Q: What does LDA give for substitutional Pt on the Fe site (Pt_Fe) in YFe2SiP [I4mm, No. 107] (1/10 substitution) (remark: doubtful: it includes the strain energy of another functional's geometry)?
A: The substitutional energy is -0.1 eV.